Relaxed structures from a DFT study of Co on Ga's site at the threading edge (a-type) dislocation in GaN (P63mc)

They can include metastable forms and reference structures, such as a clean host or a free molecule. Learned potentials proposed many of the starting structures, and made any amorphous part.

The defect in the dipole's cell (CoGa339N340, charge +1, net moment 3 μB), relaxed in r2SCAN:
680
Lattice="27.1054 0 -0.0001 1.511 27.6512 -0.0001 0 0 10.3674" pbc="T T T"
Ga 26.249 1.753 -0.001
Ga 17.972 9.801 0
Ga 21.074 9.764 0
Ga 24.168 9.843 0
Ga 27.197 10.043 -0.001
Ga 19.518 12.531 0.002
Ga 22.581 12.552 0.002
Ga 16.495 12.69 0
Ga 25.59 12.76 0
Ga 18.053 15.413 0
Ga 15.081 15.666 0.001
Ga 26.979 15.768 0.001
Ga 12.082 15.867 0.001
Ga 2.894 15.976 0.001
Ga 9.047 16.018 0
Ga 5.968 16.058 -0.001
Ga 16.739 18.42 0.005
Ga 25.322 18.481 0.003
Ga 13.707 18.609 0.003
Ga 1.265 18.686 0.004
Ga 10.627 18.749 0.002
Ga 4.374 18.798 0.002
Ga 7.507 18.817 0.001
Ga 18.882 21.113 0
Ga 23.173 21.133 0.005
Ga 12.347 21.449 0
Ga 2.648 21.49 0.001
Ga 9.121 21.542 0
Ga 5.89 21.558 0
Ga 21.032 23.714 0.004
Ga 17.531 23.898 0.004
Ga 24.538 23.916 0.008
Ga 14.147 24.078 0
Ga 27.945 24.101 0.002
Ga 4.195 24.242 0
Ga 10.81 24.226 -0.001
Ga 7.507 24.283 -0.001
Ga 19.345 26.501 0
Ga 22.72 26.502 0.001
Ga 15.941 26.663 0.002
Ga 26.139 26.666 0.003
Ga 2.442 26.841 0.001
Ga 12.554 26.838 0
N 5.212 7.798 1.948
N 6.78 7.809 1.949
N 17.976 9.811 1.945
N 21.078 9.771 1.944
N 24.172 9.853 1.944
N 14.906 9.958 1.946
N 27.21 10.055 1.942
N 11.878 10.15 1.943
N 3.034 10.38 1.922
N 8.943 10.423 1.922
N 5.988 10.654 1.898
N 19.524 12.547 1.937
N 22.574 12.568 1.936
N 16.507 12.709 1.942
N 25.578 12.777 1.939
N 13.512 12.922 1.944
N 1.432 13.072 1.936
N 10.534 13.142 1.937
N 4.436 13.298 1.928
N 7.526 13.319 1.928
N 21.036 15.256 1.919
N 18.059 15.432 1.934
N 24.01 15.471 1.933
N 15.093 15.693 1.945
N 26.963 15.788 1.942
N 12.094 15.886 1.943
N 2.88 15.995 1.939
N 9.06 16.036 1.939
N 5.968 16.073 1.939
N 19.612 18.09 1.91
N 22.431 18.101 1.909
N 16.721 18.446 1.944
N 25.332 18.498 1.942
N 13.702 18.626 1.945
N 1.268 18.699 1.945
N 4.375 18.803 1.945
N 7.51 18.823 1.945
N 10.631 18.76 1.945
N 23.319 21.182 1.943
N 19.52 1.532 1.964
N 16.191 1.588 1.964
N 22.858 1.574 1.964
N 12.82 1.742 1.964
N 26.249 1.722 1.963
N 2.559 1.906 1.966
N 9.423 1.922 1.966
N 5.995 2.084 1.972
N 17.88 4.277 1.958
N 21.165 4.262 1.958
N 24.474 4.332 1.959
N 14.584 4.371 1.959
N 0.731 4.492 1.962
N 11.242 4.534 1.962
N 4.168 4.705 1.97
N 7.818 4.726 1.971
N 19.523 7.006 1.952
N 22.734 7.026 1.952
N 16.321 7.073 1.953
N 25.957 7.141 1.952
N 13.119 7.215 1.954
N 2.093 7.361 1.95
N 9.892 7.415 1.951
N 18.767 21.117 1.954
N 15.549 21.296 1.952
N 26.532 21.338 1.953
N 12.339 21.445 1.954
N 2.659 21.481 1.954
N 5.894 21.549 1.953
N 9.121 21.536 1.953
N 21.027 23.656 1.985
N 17.536 23.865 1.972
N 24.537 23.891 1.974
N 14.149 24.056 1.963
N 27.944 24.074 1.964
N 4.193 24.219 1.961
N 10.815 24.207 1.961
N 7.508 24.265 1.96
N 19.349 26.465 1.971
N 22.712 26.465 1.972
N 15.947 26.629 1.966
N 26.135 26.631 1.967
N 2.439 26.808 1.964
N 12.559 26.81 1.964
N 5.83 26.963 1.966
N 9.182 26.964 1.966
Ga 17.847 0.681 2.592
Ga 21.193 0.679 2.592
Ga 14.472 0.826 2.592
Ga 24.585 0.823 2.592
Ga 0.888 0.998 2.593
Ga 11.085 1.002 2.592
Ga 4.309 1.168 2.59
Ga 7.681 1.17 2.59
Ga 16.214 3.44 2.59
Ga 19.519 3.383 2.591
Ga 22.832 3.423 2.591
Ga 12.88 3.587 2.59
Ga 26.187 3.563 2.591
Ga 2.485 3.748 2.595
Ga 9.498 3.768 2.594
Ga 5.996 3.965 2.595
Ga 17.906 6.121 2.591
Ga 21.135 6.104 2.591
Ga 14.682 6.216 2.59
Ga 24.376 6.173 2.59
Ga 0.532 6.329 2.589
Ga 11.447 6.378 2.588
Ga 3.82 6.531 2.59
Ga 8.174 6.554 2.591
Ga 19.518 8.842 2.593
Ga 16.398 8.913 2.594
Ga 22.652 8.861 2.594
Ga 25.761 8.975 2.594
Ga 13.322 9.059 2.593
Ga 1.702 9.186 2.594
Ga 10.29 9.248 2.594
Ga 4.611 9.555 2.586
Ga 7.378 9.572 2.586
Ga 17.974 11.637 2.594
Ga 21.057 11.594 2.594
Ga 24.136 11.678 2.594
Ga 14.944 11.8 2.593
Ga 27.153 11.895 2.591
Ga 11.946 12.001 2.59
Ga 3.007 12.2 2.589
Ga 8.973 12.244 2.589
Ga 5.988 12.409 2.588
Ga 19.504 14.35 2.595
Ga 22.579 14.371 2.595
Ga 16.499 14.537 2.592
Ga 25.583 14.603 2.592
Ga 13.527 14.769 2.591
Ga 1.435 14.901 2.591
Ga 10.531 14.973 2.59
Ga 4.445 15.102 2.592
Ga 7.507 15.123 2.591
Ga 21.027 17.015 2.598
Ga 18.058 17.237 2.591
Ga 24.01 17.271 2.594
Ga 15.14 17.536 2.593
Ga 26.926 17.622 2.594
Ga 12.123 17.723 2.591
Ga 2.854 17.817 2.593
Ga 5.95 17.894 2.591
Ga 9.055 17.859 2.591
Ga 19.944 19.811 2.596
Ga 17.034 20.263 2.587
Ga 25.042 20.314 2.593
Ga 13.885 20.455 2.586
Ga 28.201 20.52 2.589
Ga 4.3 20.63 2.589
Ga 10.702 20.59 2.588
Ga 7.505 20.651 2.589
Ga 19.191 22.935 2.604
Ga 22.869 22.963 2.606
Ga 15.774 23.124 2.591
Ga 26.305 23.161 2.592
Ga 2.557 23.311 2.59
Ga 12.439 23.279 2.589
Ga 5.863 23.383 2.589
Ga 9.147 23.371 2.589
Ga 21.029 25.567 2.593
Ga 17.604 25.716 2.591
Ga 24.468 25.734 2.593
Ga 14.208 25.895 2.591
Ga 27.883 25.91 2.592
Ga 4.167 26.06 2.591
Ga 7.506 26.109 2.59
Ga 10.839 26.05 2.59
Co 22.375 19.778 2.659
N 17.911 6.126 4.544
N 21.128 6.112 4.544
N 14.708 6.216 4.542
N 24.35 6.179 4.542
N 0.45 6.321 4.539
N 11.533 6.364 4.539
N 3.563 6.489 4.519
N 8.437 6.51 4.519
N 19.515 8.84 4.537
N 16.401 8.905 4.537
N 22.645 8.859 4.537
N 13.34 9.043 4.535
N 25.744 8.966 4.534
N 1.663 9.166 4.529
N 10.333 9.225 4.53
N 4.539 9.54 4.498
N 7.454 9.557 4.499
N 17.967 11.628 4.533
N 21.056 11.59 4.533
N 24.142 11.669 4.532
N 14.938 11.784 4.534
N 27.159 11.881 4.531
N 11.943 11.981 4.534
N 3.003 12.195 4.521
N 8.979 12.238 4.521
N 5.989 12.374 4.509
N 19.499 14.343 4.525
N 22.588 14.364 4.525
N 16.495 14.527 4.53
N 25.59 14.595 4.529
N 13.52 14.751 4.535
N 1.441 14.892 4.53
N 10.525 14.962 4.531
N 4.451 15.086 4.526
N 7.5 15.107 4.526
N 21.035 17.005 4.506
N 18.087 17.244 4.517
N 23.988 17.283 4.519
N 15.157 17.522 4.538
N 26.913 17.614 4.536
N 12.127 17.712 4.538
N 2.85 17.809 4.536
N 5.947 17.888 4.535
N 9.052 17.851 4.536
N 20.248 19.86 4.525
N 21.806 19.862 4.514
N 17.153 20.254 4.542
N 24.93 20.308 4.548
N 13.919 20.453 4.546
N 28.168 20.523 4.547
N 4.289 20.636 4.545
N 10.711 20.591 4.545
N 7.504 20.656 4.544
N 17.846 0.7 4.559
N 21.195 0.7 4.559
N 14.472 0.849 4.555
N 24.584 0.851 4.556
N 0.886 1.027 4.557
N 11.086 1.026 4.556
N 4.313 1.202 4.561
N 7.676 1.201 4.561
N 19.519 3.397 4.552
N 22.829 3.442 4.551
N 16.216 3.455 4.551
N 12.888 3.602 4.551
N 26.178 3.583 4.551
N 2.471 3.764 4.559
N 9.512 3.779 4.559
N 5.996 4.024 4.571
N 19.215 22.941 4.573
N 22.85 22.962 4.573
N 15.791 23.13 4.56
N 26.29 23.171 4.56
N 2.55 23.33 4.554
N 12.445 23.292 4.553
N 5.861 23.399 4.551
N 9.147 23.385 4.551
N 21.031 25.582 4.57
N 17.607 25.74 4.559
N 24.464 25.756 4.56
N 14.211 25.917 4.556
N 27.88 25.938 4.557
N 4.168 26.088 4.556
N 7.506 26.131 4.555
N 10.836 26.075 4.556
Ga 4.885 7.715 5.083
Ga 7.111 7.731 5.084
Ga 16.187 1.616 5.182
Ga 19.52 1.558 5.183
Ga 22.861 1.605 5.183
Ga 12.818 1.77 5.182
Ga 26.249 1.753 5.183
Ga 2.557 1.933 5.182
Ga 9.426 1.946 5.181
Ga 5.996 2.12 5.179
Ga 17.88 4.293 5.18
Ga 21.163 4.28 5.18
Ga 14.589 4.386 5.178
Ga 24.468 4.352 5.179
Ga 0.713 4.507 5.176
Ga 11.261 4.545 5.175
Ga 4.123 4.734 5.182
Ga 7.866 4.753 5.183
Ga 19.521 7.01 5.181
Ga 22.721 7.031 5.18
Ga 16.332 7.074 5.18
Ga 25.913 7.143 5.178
Ga 13.165 7.211 5.177
Ga 1.948 7.351 5.177
Ga 10.042 7.402 5.177
Ga 17.972 9.801 5.184
Ga 21.074 9.765 5.185
Ga 24.168 9.844 5.185
Ga 14.909 9.944 5.183
Ga 27.197 10.043 5.183
Ga 11.894 10.133 5.182
Ga 3.014 10.376 5.176
Ga 8.968 10.418 5.176
Ga 5.99 10.576 5.164
Ga 19.518 12.531 5.188
Ga 22.581 12.553 5.188
Ga 16.495 12.69 5.184
Ga 25.591 12.759 5.184
Ga 13.501 12.899 5.182
Ga 1.445 13.058 5.181
Ga 10.527 13.127 5.181
Ga 4.452 13.268 5.18
Ga 7.514 13.289 5.18
Ga 21.038 15.236 5.194
Ga 18.051 15.412 5.188
Ga 24.022 15.453 5.19
Ga 15.08 15.666 5.185
Ga 26.98 15.767 5.185
Ga 12.081 15.867 5.184
Ga 2.895 15.976 5.185
Ga 9.047 16.018 5.184
Ga 5.969 16.058 5.183
Ga 19.641 18.072 5.202
Ga 22.42 18.088 5.197
Ga 16.735 18.419 5.193
Ga 25.327 18.479 5.194
Ga 13.705 18.609 5.187
Ga 1.267 18.686 5.188
Ga 10.627 18.749 5.185
Ga 4.375 18.798 5.185
Ga 7.507 18.817 5.184
Ga 18.831 21.133 5.196
Ga 23.227 21.149 5.183
Ga 15.58 21.291 5.184
Ga 26.501 21.339 5.19
Ga 12.345 21.449 5.183
Ga 2.651 21.49 5.184
Ga 9.12 21.542 5.183
Ga 5.891 21.558 5.183
Ga 21.032 23.713 5.204
Ga 17.526 23.906 5.194
Ga 24.546 23.924 5.195
Ga 14.145 24.079 5.186
Ga 27.947 24.104 5.187
Ga 4.196 24.243 5.184
Ga 10.81 24.227 5.183
Ga 7.507 24.283 5.183
Ga 19.344 26.501 5.186
Ga 22.72 26.502 5.186
Ga 15.94 26.664 5.185
Ga 26.14 26.668 5.187
Ga 2.443 26.842 5.184
Ga 12.554 26.839 5.184
Ga 5.835 26.992 5.182
Ga 9.176 26.991 5.182
N 19.521 1.532 7.147
N 16.191 1.589 7.148
N 22.857 1.574 7.148
N 12.818 1.745 7.147
N 26.25 1.724 7.147
N 2.56 1.907 7.149
N 9.422 1.923 7.15
N 17.88 4.278 7.142
N 21.165 4.263 7.142
N 24.474 4.333 7.143
N 14.585 4.372 7.143
N 0.731 4.493 7.145
N 11.242 4.535 7.146
N 19.524 7.007 7.136
N 22.734 7.028 7.136
N 16.321 7.074 7.136
N 25.957 7.142 7.136
N 13.119 7.214 7.137
N 2.094 7.36 7.134
N 9.892 7.415 7.135
N 5.212 7.797 7.132
N 6.781 7.809 7.133
N 17.976 9.813 7.129
N 21.078 9.775 7.128
N 24.171 9.855 7.128
N 14.906 9.957 7.13
N 11.878 10.149 7.127
N 27.211 10.054 7.125
N 3.034 10.379 7.105
N 8.943 10.422 7.105
N 5.988 10.653 7.081
N 19.526 12.555 7.122
N 22.573 12.576 7.121
N 16.504 12.707 7.125
N 25.581 12.775 7.123
N 13.511 12.921 7.127
N 1.434 13.07 7.12
N 10.534 13.141 7.12
N 4.437 13.297 7.111
N 7.526 13.318 7.111
N 21.037 15.285 7.11
N 18.05 15.429 7.119
N 24.02 15.47 7.119
N 15.088 15.689 7.129
N 26.969 15.786 7.126
N 12.091 15.885 7.126
N 2.883 15.994 7.123
N 9.059 16.036 7.123
N 5.969 16.073 7.122
N 19.576 18.109 7.103
N 22.484 18.123 7.098
N 16.701 18.445 7.13
N 25.356 18.501 7.129
N 13.691 18.625 7.13
N 1.279 18.698 7.129
N 4.38 18.804 7.129
N 7.51 18.823 7.129
N 10.627 18.76 7.129
N 18.598 21.155 7.119
N 23.455 21.175 7.111
N 15.504 21.3 7.136
N 26.569 21.342 7.139
N 12.324 21.447 7.136
N 2.672 21.483 7.137
N 9.117 21.537 7.136
N 5.897 21.55 7.137
N 14.142 24.061 7.146
N 27.95 24.08 7.147
N 4.196 24.221 7.145
N 10.812 24.209 7.144
N 7.508 24.266 7.144
N 15.943 26.636 7.15
N 2.441 26.811 7.148
N 12.557 26.812 7.147
N 5.831 26.964 7.149
N 9.181 26.965 7.149
N 5.995 2.085 7.156
N 4.168 4.706 7.154
N 7.818 4.726 7.154
N 21.029 23.644 7.174
N 17.52 23.886 7.157
N 24.551 23.9 7.158
N 19.35 26.464 7.156
N 22.713 26.463 7.156
N 26.138 26.634 7.151
Ga 19.914 19.933 7.684
Ga 22.143 19.948 7.676
Ga 17.849 0.68 7.775
Ga 21.193 0.678 7.775
Ga 14.471 0.829 7.776
Ga 24.586 0.825 7.776
Ga 0.889 0.999 7.777
Ga 11.084 1.004 7.776
Ga 4.309 1.169 7.774
Ga 7.681 1.171 7.773
Ga 16.215 3.44 7.774
Ga 19.519 3.383 7.774
Ga 22.832 3.423 7.774
Ga 12.879 3.589 7.774
Ga 26.187 3.564 7.775
Ga 2.485 3.749 7.778
Ga 9.498 3.769 7.778
Ga 5.996 3.965 7.779
Ga 17.906 6.122 7.774
Ga 21.135 6.105 7.774
Ga 14.683 6.217 7.773
Ga 24.376 6.174 7.774
Ga 0.532 6.33 7.772
Ga 11.447 6.378 7.772
Ga 3.821 6.531 7.773
Ga 8.174 6.554 7.774
Ga 19.518 8.843 7.777
Ga 16.399 8.914 7.777
Ga 22.651 8.863 7.777
Ga 25.76 8.977 7.778
Ga 13.322 9.058 7.777
Ga 1.702 9.185 7.778
Ga 10.29 9.248 7.777
Ga 4.611 9.554 7.77
Ga 7.378 9.572 7.77
Ga 17.976 11.642 7.778
Ga 21.057 11.599 7.777
Ga 24.135 11.683 7.777
Ga 14.943 11.798 7.776
Ga 27.154 11.894 7.775
Ga 11.945 12 7.774
Ga 3.008 12.198 7.773
Ga 8.973 12.243 7.773
Ga 5.988 12.409 7.772
Ga 19.508 14.365 7.777
Ga 22.577 14.385 7.777
Ga 16.496 14.535 7.776
Ga 25.585 14.602 7.776
Ga 13.524 14.767 7.774
Ga 1.438 14.899 7.775
Ga 10.529 14.971 7.774
Ga 4.446 15.1 7.776
Ga 7.507 15.122 7.775
Ga 21.037 17.076 7.762
Ga 18.053 17.241 7.775
Ga 24.018 17.283 7.774
Ga 15.131 17.533 7.777
Ga 26.937 17.62 7.778
Ga 12.117 17.721 7.775
Ga 2.86 17.815 7.777
Ga 5.952 17.893 7.775
Ga 9.053 17.858 7.775
Ga 16.988 20.267 7.781
Ga 25.075 20.317 7.78
Ga 13.864 20.456 7.772
Ga 28.218 20.521 7.775
Ga 4.305 20.63 7.773
Ga 10.695 20.59 7.772
Ga 7.505 20.652 7.773
Ga 19.164 22.924 7.78
Ga 22.902 22.939 7.778
Ga 15.765 23.124 7.771
Ga 26.315 23.161 7.774
Ga 2.56 23.312 7.773
Ga 12.435 23.28 7.772
Ga 5.864 23.384 7.773
Ga 9.145 23.372 7.773
Ga 21.031 25.557 7.776
Ga 17.6 25.725 7.777
Ga 24.471 25.736 7.779
Ga 14.206 25.898 7.775
Ga 27.885 25.913 7.776
Ga 4.167 26.062 7.774
Ga 7.506 26.11 7.773
Ga 10.838 26.052 7.774
N 17.846 0.7 9.742
N 21.195 0.7 9.742
N 14.472 0.849 9.74
N 24.583 0.85 9.74
N 0.886 1.026 9.741
N 11.086 1.026 9.74
N 4.313 1.201 9.745
N 7.676 1.201 9.745
N 19.519 3.397 9.735
N 22.829 3.442 9.735
N 16.216 3.454 9.735
N 12.888 3.601 9.735
N 26.178 3.582 9.735
N 2.471 3.763 9.742
N 9.512 3.779 9.743
N 17.911 6.126 9.728
N 21.128 6.112 9.728
N 14.708 6.216 9.726
N 24.35 6.179 9.726
N 0.45 6.321 9.722
N 11.533 6.364 9.723
N 3.563 6.489 9.703
N 8.437 6.51 9.703
N 19.515 8.84 9.721
N 16.401 8.905 9.72
N 22.645 8.859 9.72
N 13.34 9.043 9.719
N 25.744 8.966 9.718
N 1.663 9.166 9.713
N 10.333 9.225 9.714
N 4.539 9.54 9.682
N 7.454 9.557 9.683
N 17.966 11.628 9.716
N 21.056 11.589 9.716
N 24.142 11.669 9.715
N 14.938 11.784 9.718
N 27.158 11.881 9.716
N 11.943 11.981 9.718
N 3.003 12.195 9.705
N 8.979 12.238 9.705
N 5.989 12.374 9.693
N 19.498 14.341 9.708
N 22.589 14.362 9.708
N 16.495 14.527 9.715
N 25.589 14.596 9.714
N 13.521 14.751 9.72
N 1.441 14.892 9.714
N 10.525 14.962 9.715
N 4.451 15.086 9.71
N 7.5 15.107 9.71
N 21.039 17.002 9.679
N 18.088 17.242 9.706
N 23.986 17.285 9.706
N 15.158 17.523 9.723
N 26.912 17.614 9.721
N 12.127 17.712 9.722
N 2.85 17.809 9.721
N 5.947 17.888 9.72
N 9.052 17.851 9.72
N 20.256 19.848 9.734
N 21.815 19.858 9.718
N 17.16 20.257 9.744
N 24.909 20.308 9.742
N 13.921 20.454 9.734
N 28.163 20.523 9.735
N 4.287 20.636 9.73
N 10.711 20.592 9.73
N 7.503 20.657 9.729
N 15.792 23.13 9.741
N 26.288 23.171 9.743
N 2.549 23.329 9.737
N 12.445 23.292 9.737
N 5.861 23.399 9.735
N 9.147 23.385 9.735
N 17.608 25.738 9.746
N 24.463 25.753 9.746
N 14.211 25.917 9.74
N 27.879 25.937 9.741
N 4.168 26.088 9.74
N 7.506 26.131 9.738
N 10.836 26.074 9.74
N 5.996 4.024 9.755
N 19.216 22.936 9.753
N 22.848 22.956 9.751
N 21.031 25.584 9.752
Ga 4.885 7.715 10.266
Ga 7.111 7.731 10.268
Ga 5.99 10.576 10.348
Ga 19.651 18.086 10.349
Ga 22.413 18.109 10.348
Ga 16.187 1.616 10.366
Ga 19.52 1.557 10.366
Ga 22.861 1.605 10.366
Ga 12.819 1.769 10.366
Ga 2.556 1.933 10.366
Ga 9.426 1.946 10.365
Ga 5.996 2.119 10.363
Ga 17.88 4.293 10.364
Ga 21.163 4.28 10.364
Ga 14.589 4.386 10.362
Ga 24.468 4.352 10.362
Ga 0.713 4.507 10.36
Ga 11.261 4.545 10.359
Ga 4.123 4.734 10.366
Ga 7.866 4.753 10.366
Ga 19.521 7.01 10.364
Ga 22.721 7.031 10.364
Ga 16.331 7.074 10.363
Ga 25.913 7.142 10.361
Ga 13.165 7.211 10.36
Ga 1.948 7.351 10.361
Ga 10.042 7.402 10.361
Ga 14.909 9.944 10.366
Ga 11.894 10.133 10.365
Ga 3.013 10.376 10.36
Ga 8.968 10.418 10.36
Ga 13.501 12.899 10.366
Ga 1.445 13.058 10.365
Ga 10.527 13.127 10.365
Ga 4.452 13.268 10.364
Ga 7.514 13.289 10.364
Ga 21.039 15.239 10.364
Ga 24.018 15.457 10.366
Ga 15.588 21.292 10.365
Ga 26.485 21.337 10.366
Ga 5.835 26.991 10.366
Ga 9.176 26.99 10.365
